Calculated properties

We ran r²SCAN on Li3AmS3 in R-3 and found that its enthalpy of formation is -1.66 eV/atom.
We ran r²SCAN+U on BaMnRuO6 in P312 and found that its enthalpy of formation is -1.88 eV/atom.